{"formula": "V4CrMn5", "sg": "P4/mmm", "xc": "r2SCAN", "ε2 at 0.5 eV excluding the intraband (Drude) term": 40, "ε2 at 0.75 eV excluding the intraband (Drude) term": 19, "ε2 at 1 eV excluding the intraband (Drude) term": 13, "ε2 at 1.25 eV excluding the intraband (Drude) term": 16, "ε2 at 1.5 eV excluding the intraband (Drude) term": 23, "ε2 at 2 eV excluding the intraband (Drude) term": 17}
{"formula": "SrGeN2", "sg": "Pbca", "xc": "r²SCAN with spin–orbit coupling", "spin-splitting energy ΔE (VB) [meV]": 0.00, "valence-band spin-splitting strength αv [eV Å]": 0.00, "spin-splitting energy ΔE (CB) [meV]": 0.00, "spin-splitting parameter α of the conduction band [eV Å]": 0.00}